{"formula": "2H-SiC", "sg": "P63mc, #186", "case": "started as wurtzite", "xc": "GFN1-xTB (tight binding)", "total-energy difference E − E_P63mc [meV atom⁻¹]": 19.63}
{"formula": "BaO", "sg": "F-43m", "xc": "WC", "remark": "doubtful: it includes the strain energy of another functional's geometry", "total-energy difference E − E_P63mc [meV atom⁻¹]": -11.66}
{"formula": "TiTaAlC", "sg": "P-6m2, #187", "xc": "LDA+SOC", "remark": "doubtful: it includes the strain energy of another functional's geometry", "total-energy difference E − E_P63mc [meV atom⁻¹]": 0.87}
{"formula": "CaAuAs", "sg": "P-62m", "xc": "r²SCAN", "remark": "doubtful: it includes the strain energy of another functional's geometry", "total-energy difference E − E_P63mc [meV atom⁻¹]": 64.38}
{"formula": "CdZnS2", "sg": "P3m1, #156", "xc": "Stillinger-Weber (force field)", "total-energy difference E − E_P63mc [meV atom⁻¹]": 0.00}
{"formula": "BaPdO3", "sg": "P63/mmc, #194", "xc": "HSE06", "remark": "doubtful: it includes the strain energy of another functional's geometry", "total-energy difference E − E_P63mc [meV atom⁻¹]": 12.96}